Simulation summary

We ran HSE06 on r²SCAN geometries on an O atom (bonded to 3 Ga; 3.61 Å from the defect) (the lower in coupling of 2 such) at interstitial H (charge -1; as a hydroxyl; nearest metals Ga at 2.3 Å, Ga at 2.5 Å, Ga at 2.7 Å, Ga at 2.8 Å and Ga at 3.0 Å) in amorphous Ga2O3 (remark: such values missed their lab check; a learned potential made the glass; metals trap two of the electrons; includes a lasting rearrangement of the glass) and found that its ¹⁷O quadrupole coupling constant (C_Q) is 4.93 MHz. When an O atom (bonded to 1 In and 2 Ga; 3.00 Å from the defect) at interstitial H (charge +1; as a hydroxyl; nearest metals Ga at 2.5 Å, Ga at 2.6 Å, In at 2.8 Å, Ga at 2.8 Å and Ga at 2.8 Å) in a-InGaO (In:Ga = 1:5) is calculated with r²SCAN (remark: such values missed their lab check; a learned potential made the glass; includes a lasting rearrangement of the glass), the ¹⁷O quadrupole coupling constant (C_Q) is 7.23 MHz and the quadrupolar asymmetry is 0.19. When an O atom (bonded to 2 Ga and 2 Zn; 2.75 Å from the defect) at an O vacancy (charge +2; the missing O was bonded to 1 In and 2 Ga; nearest metals Ga at 2.2 Å, In at 2.2 Å, Ga at 2.8 Å, Zn at 3.0 Å and In at 3.1 Å) in a-In–Ga–Zn–O with cation ratio In:Ga:Zn = 2:3:1 is calculated with HSE06 on r²SCAN geometries (remark: such values missed their lab check; a learned potential made the glass), the ¹⁷O quadrupole coupling constant (C_Q) is -2.55 MHz. When an O atom (bonded to 2 In and 2 Zn at 1.97 to 2.19 Å) in a-In–Ga–Zn–O with cation ratio In:Ga:Zn = 2:1:3 (quenched structure 6, no defects) is calculated with HSE06 on r²SCAN geometries (remark: such values missed their lab check; a learned potential made the glass), the ¹⁷O quadrupole coupling constant (C_Q) is 3.92 MHz. We ran HSE06 on r²SCAN geometries on an O atom (bonded to 1 Ga and 2 Zn; 3.74 Å from the defect) at interstitial H (charge -1; as H on metal; nearest metals Ga at 1.5 Å, Zn at 2.1 Å, Ga at 2.7 Å, Zn at 2.9 Å and Ga at 3.1 Å) in a-GaZnO (Ga:Zn = 1:1) (remark: such values missed their lab check; a learned potential made the glass; usually not the lowest form at this charge; includes a lasting rearrangement of the glass) and found that its ¹⁷O quadrupole coupling constant (C_Q) is 5.23 MHz. When an O atom (bonded to 1 In and 3 Zn; 3.58 Å from the defect) at an O vacancy holding one H (charge -1; as H on metal; the missing O was bonded to 2 In and 1 Zn; nearest metals In at 1.8 Å, In at 1.9 Å, Zn at 2.2 Å, Ga at 3.3 Å and Zn at 3.5 Å) in InGaZnO<sub>4</sub> quenched into the amorphous state at 3 K ps⁻¹ is calculated with r²SCAN (remark: such values missed their lab check; a learned potential made the glass; it may ionize in a larger cell; metals trap two of the electrons, and in HSE06 such forms are almost never as stable as charge +1), the ¹⁷O quadrupole coupling constant (C_Q) is -2.29 MHz and the quadrupolar asymmetry is 0.57. When an O atom (bonded to 2 Ga and 1 Zn; 3.17 Å from the defect) at an O vacancy (charge 0; the missing O was bonded to 2 Ga and 1 Zn; nearest metals Zn at 1.5 Å, Ga at 1.6 Å, Ga at 1.8 Å, Ga at 3.1 Å and Ga at 3.3 Å) in amorphous Ga-Zn oxide (Ga:Zn = 2:1) is calculated with LAK on r²SCAN geometries (remark: such values missed their lab check; a learned potential made the glass), the ¹⁷O quadrupole coupling constant (C_Q) is 4.77 MHz. We ran r²SCAN on an O atom (bonded to 4 In at 2.08 to 2.27 Å) in a-InZnO (In:Zn = 5:1) (quenched structure 5, no defects) (remark: such values missed their lab check; a learned potential made the glass; the sign means little, as η is near 1) and found that its ¹⁷O quadrupole coupling constant (C_Q) is -2.64 MHz and its quadrupolar asymmetry is 0.96. We ran r²SCAN on an O atom (bonded to 3 Ga; 3.04 Å from the defect) at an O vacancy with two H 2.7 and 4.2 Å away (charge +2; as one H on metal and a hydroxyl; the missing O was bonded to 3 Ga; the metals nearest to the vacant site are Ga at 2.0 Å, Ga at 2.1 Å, Ga at 2.4 Å, Ga at 2.8 Å and Ga at 3.4 Å) in amorphous Ga-Zn oxide (Ga:Zn = 5:1) (remark: such values missed their lab check; a learned potential made the glass) and found that its ¹⁷O quadrupole coupling constant (C_Q) is 6.27 MHz and its quadrupolar asymmetry is 0.11. When an O atom (bonded to 2 In and 2 Ga; 2.79 Å from the defect) at interstitial H (charge -1; as a hydroxyl; nearest metals In at 2.6 Å, In at 2.6 Å, Zn at 2.8 Å, In at 2.9 Å and Zn at 3.1 Å) in a-In–Ga–Zn–O with cation ratio In:Ga:Zn = 2:1:2 is calculated with LAK on r²SCAN geometries (remark: such values missed their lab check; a learned potential made the glass; it may ionize in a larger cell; metals trap two of the electrons, and in HSE06 such forms are almost never as stable as charge +1), the ¹⁷O quadrupole coupling constant (C_Q) is 3.60 MHz. When an O atom (bonded to 1 In and 3 Zn; to 2 In and 2 Zn without the defect; 2.88 Å from the defect) at an O vacancy holding one H (charge -1; as H on metal; the missing O was bonded to 4 Zn; nearest metals Zn at 1.8 Å, Zn at 1.9 Å, Zn at 2.1 Å, Zn at 2.1 Å and Ga at 3.5 Å) in a-In–Ga–Zn–O with cation ratio In:Ga:Zn = 5:1:6 is calculated with HSE06 on r²SCAN geometries (remark: such values missed their lab check; a learned potential made the glass; it may ionize in a larger cell; metals trap two of the electrons, and in HSE06 such forms are almost never as stable as charge +1), the ¹⁷O quadrupole coupling constant (C_Q) is 3.33 MHz. When an O atom (bonded to 2 Ga and 1 Zn; 2.60 Å from the defect) at interstitial H (charge +1; as a hydroxyl; nearest metals Ga at 2.5 Å, In at 2.6 Å, In at 2.7 Å, Ga at 2.9 Å and Zn at 3.0 Å) in a-In–Ga–Zn–O with cation ratio In:Ga:Zn = 1:1:2 is calculated with r²SCAN (remark: such values missed their lab check; a learned potential made the glass), the ¹⁷O quadrupole coupling constant (C_Q) is 4.98 MHz and the quadrupolar asymmetry is 0.85. We ran r²SCAN on an O atom (bonded to 2 In and 2 Zn at 1.89 to 2.19 Å) in amorphous In-Ga-Zn oxide (In:Ga:Zn = 3:1:1) (defect-free, quenched sample 7) (remark: such values missed their lab check; a learned potential made the glass) and found that its ¹⁷O quadrupole coupling constant (C_Q) is -1.59 MHz and its quadrupolar asymmetry is 0.48. We ran r²SCAN on an O atom (bonded to 4 Zn; 3.71 Å from the defect) at an O vacancy holding two H (charge +2; as one H on metal and a hydroxyl; the missing O was bonded to 1 Ga and 3 Zn; nearest metals Ga at 1.7 Å, Zn at 2.1 Å, Zn at 2.1 Å, Zn at 2.3 Å and Zn at 3.4 Å) in amorphous Ga-Zn oxide (Ga:Zn = 1:5) (remark: such values missed their lab check; a learned potential made the glass; the sign means little, as η is near 1) and found that its ¹⁷O quadrupole coupling constant (C_Q) is -2.02 MHz and its quadrupolar asymmetry is 0.92. When an O atom (bonded to 4 In; 3.29 Å from the defect) at interstitial H (charge -1; as a hydroxyl; nearest metals Zn at 2.5 Å, Zn at 2.7 Å, In at 2.8 Å, In at 2.8 Å and In at 3.0 Å) in amorphous In-Zn oxide (In:Zn = 1:1) is calculated with r²SCAN (remark: such values missed their lab check; a learned potential made the glass; it may ionize in a larger cell; metals trap two of the electrons, and in HSE06 such forms are almost never as stable as charge +1), the ¹⁷O quadrupole coupling constant (C_Q) is 2.11 MHz and the quadrupolar asymmetry is 0.60. We ran r²SCAN on an O atom (bonded to 1 In and 1 Ga; 2.58 Å from the defect) at interstitial H (charge -1; as H on metal; nearest metals In at 1.9 Å, In at 2.0 Å, Ga at 3.2 Å, Ga at 3.2 Å and In at 3.5 Å) in a-InGaO (In:Ga = 1:2) (remark: such values missed their lab check; a learned potential made the glass; usually not the lowest form at this charge; includes a lasting rearrangement of the glass) and found that its ¹⁷O quadrupole coupling constant (C_Q) is -6.21 MHz and its quadrupolar asymmetry is 0.49. We ran HSE06 on r²SCAN geometries on an O atom (bonded to 2 In and 2 Zn at 1.96 to 2.24 Å) in amorphous In-Zn oxide (In:Zn = 1:2) (defect-free, quenched sample 3) (remark: such values missed their lab check; a learned potential made the glass) and found that its ¹⁷O quadrupole coupling constant (C_Q) is 2.90 MHz. We ran r²SCAN on an O atom (bonded to 4 Zn; 3.29 Å from the defect) at an O vacancy (charge +2; the missing O was bonded to 1 In and 2 Zn; nearest metals In at 2.1 Å, Zn at 2.3 Å, Zn at 2.4 Å, Zn at 3.1 Å and Zn at 3.1 Å) in a-InZnO (In:Zn = 1:5) (remark: such values missed their lab check; a learned potential made the glass) and found that its ¹⁷O quadrupole coupling constant (C_Q) is 4.11 MHz and its quadrupolar asymmetry is 0.59. We ran LAK on r²SCAN geometries on an O atom (bonded to 2 In and 2 Zn; 3.16 Å from the defect) at interstitial H (charge -1; as a hydroxyl; nearest metals In at 2.3 Å, Zn at 2.5 Å, In at 2.5 Å, In at 2.7 Å and Zn at 3.0 Å) in a-In–Ga–Zn–O with cation ratio In:Ga:Zn = 5:1:3 (remark: such values missed their lab check; a learned potential made the glass; metals trap two of the electrons, and in HSE06 such forms are almost never as stable as charge +1; includes a lasting rearrangement of the glass) and found that its ¹⁷O quadrupole coupling constant (C_Q) is 1.79 MHz. When an O atom (bonded to 1 In and 2 Ga; 2.32 Å from the defect) at interstitial H (charge +1; as a hydroxyl; nearest metals Ga at 2.3 Å, Ga at 2.6 Å, In at 2.7 Å, Zn at 3.0 Å and Ga at 3.2 Å) in a-In–Ga–Zn–O with cation ratio In:Ga:Zn = 1:4:1 is calculated with LAK on r²SCAN geometries (remark: such values missed their lab check; a learned potential made the glass; the sign means little, as η is near 1), the ¹⁷O quadrupole coupling constant (C_Q) is -4.53 MHz. We ran r²SCAN on an O atom (bonded to 1 Ga and 3 Zn; 3.04 Å from the defect) at an O vacancy holding two H (charge 0; as two H on metals; the missing O was bonded to 4 Zn; nearest metals Zn at 1.8 Å, Zn at 2.1 Å, Zn at 2.4 Å, Zn at 2.8 Å and Ga at 3.4 Å) in a-In–Ga–Zn–O with cation ratio In:Ga:Zn = 1:3:6 (remark: such values missed their lab check; a learned potential made the glass) and found that its ¹⁷O quadrupole coupling constant (C_Q) is 4.07 MHz and its quadrupolar asymmetry is 0.38. When an O atom (bonded to 1 In and 2 Ga at 1.90 to 2.18 Å) in a-InGaO (In:Ga = 2:1) (quenched structure 8, no defects) is calculated with HSE06 on r²SCAN geometries (remark: such values missed their lab check; a learned potential made the glass), the ¹⁷O quadrupole coupling constant (C_Q) is -3.92 MHz. When an O atom (bonded to 1 In, 1 Ga and 1 Zn at 1.83 to 2.13 Å) in amorphous In-Ga-Zn oxide (In:Ga:Zn = 4:1:1) (defect-free, quenched sample 6) is calculated with HSE06 on r²SCAN geometries (remark: such values missed their lab check; a learned potential made the glass), the ¹⁷O quadrupole coupling constant (C_Q) is -4.16 MHz. We ran r²SCAN on an O atom (bonded to 4 In at 2.11 to 2.22 Å) in a-InGaO (In:Ga = 3:1) (quenched structure 7, no defects) (remark: such values missed their lab check; a learned potential made the glass) and found that its ¹⁷O quadrupole coupling constant (C_Q) is 0.99 MHz and its quadrupolar asymmetry is 0.75.